Simulation summary

Q: What does DFT (LDA) give for the (11-20) facet of KZnP (P-6m2, #187) (10.1 Å thick)?
A: The surface energy γ is 0.81 J/m^2.

Task: estimate the DFT-r2SCAN result for Au substituting for Pd (site 2 of 4) in Pd9Cu2Bi (P4/mmm) (1 in 18).
Answer: unit cell dimension a 4.002 Å, lattice parameter c 11.45 Å, avg. dopant–NN distance (12 neighbors) 2.756 Å and atomic volume change ΔΩ/Ω_0 0.721 %

Task: estimate the DFT (LDA) result for a neutral vacant Ga site (Va_Ga) (site 1 of 3) in Ba2Ga3Si (P-6m2, #187) (24-atom supercell, referenced to the pure elements) (remark: doubtful: it includes the strain energy of another functional's geometry).
Answer: energy of formation 1.72 eV

Task: estimate the DFT-HSE06 result for a slab cut parallel to the (110) plane of Ru4CuAl5 (film thickness ~9 Å, {310}-oriented with respect to the parent cubic axes).
Answer: E_vac − E_F 4.41 eV

Task: estimate the BLYP result for the (100) facet of CoPTe (P2_1/c, #14) (11.5 Å thick) (remark: doubtful: it includes the strain energy of another functional's geometry).
Answer: surface energy γ -0.04 J/m^2

Q: What does DFT (LDA) give for marcasite-type RuN2?
A: The N(E) within ~0.4 eV of E_F is 0.550 states/eV per atom.

Task: estimate the DFT-PBEsol result for ScMnAsO (P4/nmm, #129).
Answer: N(E) within ~0.4 eV of E_F 0.382 states/eV per atom, spin polarization around the Fermi energy -22.94 % and maximum site-projected spin moment 1.688 Bohr magnetons

Q: What does r2SCAN+rVV10 give for the (100) facet of Ti2Co3Al (Cmmm, #65) (8.2 Å thick) (remark: doubtful)?
A: The E_vac − E_F is 4.60 eV.

Q: What does DFT-PBEsol give for a slab cut parallel to the (100) plane of Ca3Mg2Zn2 (about 11 Å thick, orientation given in the ordered crystal's axes, with cadmium in place of the outermost magnesium)?
A: The N(E) within ~0.2 eV of E_F is 0.859 states/eV per atom.

Q: What does DFT-r2SCAN give for the (0001) facet of PuCl3 (P6_3/m, #176) (8.3 Å thick)?
A: The surface energy γ is 0.22 J/m^2.

Task: estimate the MACE-MPA-0 (machine-learned potential) result for a Ti-for-Sc substitution (Ti_Sc) (site 1 of 3) in Sc3MnS6 (R3, #146) (1/9 substitution).
Answer: substitutional energy 1.10 eV

Task: estimate the DFT-PBEsol result for BeZn3S2Se2 (R3m).
Answer: m_h* (harmonic average over directions) 0.362 mₑ, Hill shear modulus 35.60 GPa, aggregate Young's modulus Y (VRH) 92.16 GPa, elastic stiffness constant C11 128.0 GPa and elastic stiffness constant C12 49.69 GPa

Task: estimate the DFT (LDA) result for an In-for-Cd substitution (In_Cd) (site 1 of 3) in Mg2Cd3ZnS6 (P3m1, #156) (1/12 substitution) (remark: doubtful: it includes the strain energy of another functional's geometry).
Answer: substitutional energy 1.00 eV

Task: estimate the N12 result for the (10-10) facet of Y3Au5 (P-62m, #189) (6.3 Å thick).
Answer: E_vac − E_F 3.27 eV

Task: estimate the HISS result for FeWO4Cl (P4/nmm, #129) (remark: not the ground state; doubtful).
Answer: average electron effective mass 1.40 mₑ

Task: estimate the PBEsol+DMFT result for a Cr-for-Cu substitution (Cr_Cu) in delafossite CuGaO2 (R-3m, #166) (x_Cr = 25%).
Answer: largest paramagnetic-state d-shell local moment at long times 4.616 Bohr magnetons and largest instantaneous d-shell magnetic moment 4.658 Bohr magnetons

Q: What does DFT-r2SCAN give for CsRb3RhO4 (Cm, #8)?
A: The volume per atom is 22.2 A^3/atom.

Q: What does OFR2 give for TiV5Sn2 (P-4m2, #115)?
A: The N(E) within ~0.4 eV of E_F is 1.366 states/eV per atom.

Q: What does DFT-r2SCAN give for neutral interstitial S (S_i) in Cd5HgS3Se3 (Cm, #8) (36-atom supercell, referenced to the pure elements)?
A: The energy of formation is 1.15 eV.

Task: estimate the DFT (LDA) result for the (110) facet of NbMo (Pm-3m, #221) (13.6 Å thick).
Answer: E_vac − E_F 4.77 eV

Task: estimate the HSE06+D3 result for a two-dimensional structure of SrS2O6 (R3, #146) (4L).
Answer: electron affinity (EA) 1.90 eV

Q: What does DFT-HSE06 give for La2Nb2O5S2 (I4/mmm, #139)?
A: The N(E) within ~0.4 eV of E_F is 0.318 states/eV per atom.

Task: estimate the r2SCAN+SOC result for the (10-10) facet of Nb2Ru (P-3m1, #164) (7.8 Å thick).
Answer: N(E) within ~0.2 eV of E_F 0.958 states/eV per atom

Q: What does SCAN+rVV10 give for the (010) facet of Y4SnTe4 (C2/m, #12) (8.6 Å thick)?
A: The electron affinity (EA) is 3.81 eV.